{"formula": "Al(CH3)2Cl adsorbed on Mo(321)", "xc": "optB88-vdW//rev-vdW-DF2", "remark": "the same calculation in rev-vdW-DF2 missed its lab check on binding energies; some starts fell apart, so it may be short-lived", "harmonic free energy of adsorption at 10 Pa (200 °C) [eV]": -1.22, "harmonic free energy of adsorption at 10 Pa (300 °C) [eV]": -0.92, "harmonic free energy of adsorption at 10 Pa (400 °C) [eV]": -0.63}
{"formula": "SiO on the (10-11) surface of ruthenium", "xc": "rev-vdW-DF2", "remark": "this method missed its lab check on binding energies", "harmonic free energy of adsorption at 10 Pa (200 °C) [eV]": -2.24, "harmonic free energy of adsorption at 10 Pa (300 °C) [eV]": -1.99, "harmonic free energy of adsorption at 10 Pa (400 °C) [eV]": -1.74}
{"formula": "N2 on the (111) surface of nickel", "xc": "r2SCAN+rVV10//rev-vdW-DF2", "remark": "the same calculation in rev-vdW-DF2 missed its lab check on binding energies", "harmonic free energy of adsorption at 10 Pa (200 °C) [eV]": 0.50, "harmonic free energy of adsorption at 10 Pa (300 °C) [eV]": 0.71, "harmonic free energy of adsorption at 10 Pa (400 °C) [eV]": 0.92}
{"formula": "HBr adsorbed on the Al-terminated Al3Ta(110) surface", "xc": "rev-vdW-DF2", "remark": "this method missed its lab check on binding energies", "harmonic free energy of adsorption at 10 Pa (200 °C) [eV]": 0.67, "harmonic free energy of adsorption at 10 Pa (300 °C) [eV]": 0.87, "harmonic free energy of adsorption at 10 Pa (400 °C) [eV]": 1.06}
{"formula": "H2 adsorption on Si-terminated MnP-type RhSi(011), axes ordered b < a < c", "xc": "optB88-vdW//rev-vdW-DF2", "remark": "the same calculation in rev-vdW-DF2 missed its lab check on binding energies", "harmonic free energy of adsorption at 10 Pa (200 °C) [eV]": 0.64, "harmonic free energy of adsorption at 10 Pa (300 °C) [eV]": 0.77, "harmonic free energy of adsorption at 10 Pa (400 °C) [eV]": 0.91}
{"formula": "SiI2 on Si-terminated h-MoSi2(10-11)", "xc": "optB88-vdW//rev-vdW-DF2", "remark": "the same calculation in rev-vdW-DF2 missed its lab check on binding energies; the surface itself rearranges", "harmonic free energy of adsorption at 10 Pa (200 °C) [eV]": -1.27, "harmonic free energy of adsorption at 10 Pa (300 °C) [eV]": -0.99, "harmonic free energy of adsorption at 10 Pa (400 °C) [eV]": -0.72}
{"formula": "H2 adsorbed on Si/Ti-terminated C54-TiSi2(131) (axes a < b < c)", "xc": "optB88-vdW//rev-vdW-DF2", "remark": "the same calculation in rev-vdW-DF2 missed its lab check on binding energies", "harmonic free energy of adsorption at 10 Pa (200 °C) [eV]": 0.53, "harmonic free energy of adsorption at 10 Pa (300 °C) [eV]": 0.71, "harmonic free energy of adsorption at 10 Pa (400 °C) [eV]": 0.89}
{"formula": "Si3H8 adsorbed on Ni-terminated δ-Ni2Si(100) (axes b < a < c)", "xc": "RPBE//rev-vdW-DF2", "remark": "the same calculation in rev-vdW-DF2 missed its lab check on binding energies; an adsorbate has partly split", "harmonic free energy of adsorption at 10 Pa (200 °C) [eV]": -0.80, "harmonic free energy of adsorption at 10 Pa (300 °C) [eV]": -0.50, "harmonic free energy of adsorption at 10 Pa (400 °C) [eV]": -0.20}
{"formula": "WOBr2 adsorbed on W(110)", "xc": "rev-vdW-DF2", "remark": "this method missed its lab check on binding energies; some starts fell apart, so it may be short-lived", "harmonic free energy of adsorption at 10 Pa (200 °C) [eV]": -3.85, "harmonic free energy of adsorption at 10 Pa (300 °C) [eV]": -3.55, "harmonic free energy of adsorption at 10 Pa (400 °C) [eV]": -3.25}
{"formula": "Al(CH3)Cl2 on the (211) surface of rhodium", "xc": "rev-vdW-DF2", "remark": "this method missed its lab check on binding energies; some starts fell apart, so it may be short-lived", "harmonic free energy of adsorption at 10 Pa (200 °C) [eV]": -1.43, "harmonic free energy of adsorption at 10 Pa (300 °C) [eV]": -1.15, "harmonic free energy of adsorption at 10 Pa (400 °C) [eV]": -0.88}
{"formula": "HCl on the (111) surface of copper", "xc": "optB88-vdW//rev-vdW-DF2", "remark": "the same calculation in rev-vdW-DF2 missed its lab check on binding energies", "harmonic free energy of adsorption at 10 Pa (200 °C) [eV]": 0.68, "harmonic free energy of adsorption at 10 Pa (300 °C) [eV]": 0.86, "harmonic free energy of adsorption at 10 Pa (400 °C) [eV]": 1.03}
{"formula": "Al(CH2CHCH2)(N(CH3)2)2 adsorbate on the Al/Ir-terminated IrAl(110) slab", "xc": "rev-vdW-DF2", "remark": "this method missed its lab check on binding energies", "harmonic free energy of adsorption at 10 Pa (200 °C) [eV]": -1.80, "harmonic free energy of adsorption at 10 Pa (300 °C) [eV]": -1.44, "harmonic free energy of adsorption at 10 Pa (400 °C) [eV]": -1.08}
{"formula": "atomic I surface species on the Si-terminated (111) face of NiSi2", "xc": "RPBE//rev-vdW-DF2", "remark": "the same calculation in rev-vdW-DF2 missed its lab check on binding energies", "harmonic free energy of adsorption at 10 Pa (200 °C) [eV]": -1.08, "harmonic free energy of adsorption at 10 Pa (300 °C) [eV]": -0.88, "harmonic free energy of adsorption at 10 Pa (400 °C) [eV]": -0.67}
{"formula": "Al(N(CH3)2)2(acac) adsorbed on Al/Ni-terminated NiAl(110)", "case": "acac: acetylacetonate", "xc": "r2SCAN+rVV10//rev-vdW-DF2", "remark": "the same calculation in rev-vdW-DF2 missed its lab check on binding energies", "harmonic free energy of adsorption at 10 Pa (200 °C) [eV]": -0.59, "harmonic free energy of adsorption at 10 Pa (300 °C) [eV]": -0.25, "harmonic free energy of adsorption at 10 Pa (400 °C) [eV]": 0.07}
{"formula": "SiI4 adsorbed on Si-terminated ZrSi2(021) (axes c < a < b)", "xc": "optB88-vdW//rev-vdW-DF2", "remark": "the same calculation in rev-vdW-DF2 missed its lab check on binding energies; some starts fell apart, so it may be short-lived", "harmonic free energy of adsorption at 10 Pa (200 °C) [eV]": -0.32, "harmonic free energy of adsorption at 10 Pa (300 °C) [eV]": -0.05, "harmonic free energy of adsorption at 10 Pa (400 °C) [eV]": 0.21}
{"formula": "HCN adsorbed on Ni/Si-terminated NiSi(111)", "xc": "optB88-vdW//rev-vdW-DF2", "remark": "the same calculation in rev-vdW-DF2 missed its lab check on binding energies", "harmonic free energy of adsorption at 10 Pa (200 °C) [eV]": -0.76, "harmonic free energy of adsorption at 10 Pa (300 °C) [eV]": -0.49, "harmonic free energy of adsorption at 10 Pa (400 °C) [eV]": -0.22}